crystal	symmetry	theory	E<sub>hull</sub> [meV/atom]	cohesion energy [eV per atom]	mass per unit volume [g/cc]	formation energy with SOC [eV per atom]
GaSbS3	P21/c	r²SCAN+rVV10	79	3.50	3.94	-0.484